{"compound": "Sn₂BiSb₃Te₈", "space_group": "Cm, monoclinic", "system": "neutral missing Te atom (VTe) (site 6 of 8), supercell size: 42 atoms, reference: pure elements", "method": "DFT-LDA", "remark": "doubtful: it includes the strain energy of another functional's geometry", "ΔEf [eV]": 1.69}
{"compound": "CoAlCl₆", "system": "neutral missing Al atom (VAl) in a sheet, 32-site supercell", "method": "HSE06 hybrid DFT", "remark": "doubtful: the cells may be in different spin or electronic states, so their differences needn't come from the stated change", "CBM depth below vacuum [eV]": 7.37}